## C14H11CrNO2 (P-1)
r²SCAN + SOC results
bandgap (r2SCAN, SOC included): 2.00 eV

## palladium tin antimonide Pd12Sn3Sb (P4/mmm)
DFT (r2SCAN) results
formation enthalpy: -0.47 eV/atom

## Pb2B2O5 (P1)
DFT (r2SCAN) results
O 2p electron count per atom (filled states): 4.9
normalized first moment of the occupied O 2p projected density of states about the VBM: -3.25 eV

## intermetallic Y2ScAg2 (P4/mbm)
DFT (r2SCAN) results
m(Y): 0.13 μB
m(Sc): 0.51 μB
m(Ag): 0.04 μB

## intermetallic La7Sn (Fm-3m)
DFT (r2SCAN) results
free-carrier plasma energy without interband screening: 3.13 eV
lowest plasmon frequency: 9.36 eV
Q_LSP (−ε′/ε″) at 633 nm: 0.56
solar absorptance αs (opaque): 27 %
daylight transmission at 10 nm thickness: 21 %
interband ε2 averaged over 800–2500 nm: 67

## CaIn2O4 (Pnma)
DFT (r2SCAN) results
average Bader charge of Ca: 1.59 e
average Bader charge of In: 1.91 e
average Bader charge of O: -1.36 e

## Ta2BSb (P63/mmc)
DFT (r2SCAN) results
product of resistivity and electron mean free path along the least favourable axis: 31.1 ×10⁻¹⁶ Ω m²

## Ba2SnSbAs (P2_1/m)
r²SCAN+rVV10 shifted to the HSE06 gap results
calculated absorption threshold measured from the band-gap energy: 1.01 eV
optical absorption edge at 10 μm⁻¹ (direct transitions only): 1.79 eV
linear absorption coefficient (direct transitions, 589 nm): 16 per μm
ideal solar cell efficiency η (thickness L = 0.5 μm, direct absorption): 2.8 %